Calculated properties

DD-r2SCANH with spin-orbit coupling gives ordered Mg0.8Cd0.2S (No. 119) a bandgap difference (lowest direct − fundamental, DD-r2SCANH) of 0.00 eV.